DFT results

CaCu5-type GdFe$_{5}$ by r²SCAN => electrons per atom (filled shells, Gd 5d) 2.5, band centre from the Fermi level (filled shells, Gd 5d) -2.24 eV, electrons per atom (filled shells, Gd 4f) 7.0, band centre from the Fermi level (filled shells, Gd 4f) -4.73 eV, electrons per atom (filled shells, Fe 3d) 6.7, band centre from the Fermi level (filled shells, Fe 3d) -2.42 eV